Computed values

| compound | space group | theory | electron effective mass [mₑ] |
|---|---|---|---|
| Sn2SiGeS4Se4 | C2 | GLLB-SC | 0.35 |
| Mg4AsBr4Cl | No. 174 | DFT-r2SCAN | 0.28 |